According to PBEsol, the (101̄0) surface of Al₂InC [P6₃/mmc] (t_film = 8.1 Å) has a work function φ of 3.8 eV.

According to AM05, LiNa₄SbO₅ [Cm] (remark: doubtful) has a harmonic average of the effective mass of holes over crystal directions of 6.872 mₑ.

At the HSE06 level, the (001) surface of rock-salt YS [Fm3̄m] (t_film = 10.9 Å) shows an electronic DOS in a window of about ±0.2 eV centered on the Fermi energy of 0.440 states/eV per atom.

At the r2SCAN level, the point defect Zn_Ga (site 1 of 5) in Ga₅InPSb₅ [P3m1] (substitution level 1/20) shows a cell length a of 4.300 Å, a c-axis length of 21.21 Å, an average nearest-neighbor distance at the 4-coordinate dopant site of 2.596 Å and a ΔV_atom/V_atom of -0.340 %.

At the HSE06 level, TiZrB [Cm] shows a formation enthalpy of -0.5 eV per atom.

At the HSE06 level, WVO4 [Pmn21] shows an electronic DOS in a window of about ±0.4 eV centered on the Fermi energy of 0.108 states/eV per atom, a spin polarisation near the Fermi level of 32.53 % and a max. atomic spin moment ms of 1.517 μB.

According to PET-OMat-S (machine-learned potential), Cu₂ScMg [Fm3̄m] has a softest optical mode frequency at q = 0 (negative if unstable) of 96.29 cm^-1.

According to HISS, Ag₅F₆ [C2/m] has an electronic DOS in a window of about ±0.4 eV centered on the Fermi energy of 0.275 states/eV per atom.

According to MACE-MPA-0 (machine-learned potential), the (100) surface of Cu₂BaP₂ [I4/mmm] (t_film = 7.9 Å) has an E_surf of 0.5 J/m^2.

According to MACE-MPA-0 (machine-learned potential), SnZn₂Co₂Si [Amm2] has a V/N of 15 Å³ per atom.

According to HSE06, the (110) surface of WPd5Cu4 [P4/mmm] (5.9 Å film) has a work function φ of 4.8 eV.

At the r2SCAN+SOC level, Cu₅Au [Cmmm] shows an electronic DOS in a window of about ±0.2 eV centered on the Fermi energy of 0.287 states/eV per atom.

At the r2SCAN level, the (110) surface of AlCuAuMn [F4̄3m] (t_film = 6.5 Å) shows a computed energy gap of 0.0 eV.

At the HSE06 level, the point defect H_O in scheelite-type VYO₄ (x_H = 12.5%) shows a cell length a of 5.051 Å, a c-axis length of 11.12 Å, a ⟨dNN⟩ at the dopant site of 1.744 Å and a ΔV_atom/V_atom of 0.525 %.

At the GAM level, the (001) surface of PtV₂ [I4/mmm] (t_film = 11.8 Å) shows a computed energy gap of 0.0 eV.

At the BLYP level, the point defect Na_Sr (10-fold site) in TiSr₃O₅ [I4/mcm] (substitution level 1/12) (remark: doubtful: it includes the strain energy of another functional's geometry) shows an energy of substitution of 3.5 eV.

At the PBEsol level, Nb4VRu [P4/mmm] shows a K0 of 209 GPa.

At the rVV10 level, the point defect As_S (site 2 of 3) in Pt₄S₃Se₄Te [P1] (substitution level 1/6) shows an energy of substitution of 0.3 eV.

At the mBEEF level, Fe₃MgC [Pm3̄m] shows an electronic DOS in a window of about ±0.4 eV centered on the Fermi energy of 0.814 states/eV per atom, a spin polarisation near the Fermi level of -55.31 % and a max. atomic spin moment ms of 2.386 μB.

At the LDA level, Ag₃Au₂Mg₂ [C2/m] (remark: doubtful: it includes the strain energy of another functional's geometry) shows a formation enthalpy of -0.3 eV per atom.

At the HSE06 level, As substituting for Se in Sr5Se4Te [I4/m] (1 in 16) shows a cell length a of 10.06 Å, a c-axis length of 6.383 Å, an average nearest-neighbor distance at the 6-coordinate dopant site of 3.205 Å and a ΔV_atom/V_atom of 0.318 %.

According to PBEsol, CuPtNb [P6̄m2] (remark: without LO-TO splitting) has a top zone-centre optical mode of 251 cm^-1.

At the MACE-MPA-0 (machine-learned potential) level, the (110) surface of Cu₂AgY₃ [P4/mmm] (t_film = 7.4 Å) shows an E_surf of 1.0 J/m^2.

According to mBEEF, PtCaAs [I4₁md] has an electronic DOS in a window of about ±0.4 eV centered on the Fermi energy of 0.391 states/eV per atom.